Calculated properties

Q: What does PET-OMAD-S (machine-learned potential) give for Au2In3Sb in R3m?
A: The elastic stiffness constant C44 is 7.95 GPa.